| formula | symmetry | method | electron occupation of the 4d subshell per silver atom | Ag 4d-band center vs. E_F (occupied states) [eV] | electron occupation of the 5s subshell per indium atom | In 5s-band center vs. E_F (occupied states) [eV] | electron occupation of the 5p subshell per indium atom | In 5p-band center vs. E_F (occupied states) [eV] |
|---|---|---|---|---|---|---|---|---|
| hexagonal La3Rh2AgIn3 | P-62m, #189 | r2SCAN | 9.7 | -5.42 | 1.2 | -5.61 | 2.0 | -2.17 |